At the rev-vdW-DF2 level, Ge_W in W(100) (site depth 3.1 Å) shows a height of Ge relative to the top atomic plane of the clean surface of -3.12 Å, an off-center displacement of Ge of 0.05 Å, a distance from the germanium atom to its nearest tungsten neighbor of 2.71 Å, a Bader net atomic charge Q(Ge) of -0.29 e and a maximal displacement magnitude among host atoms of 0.05 Å.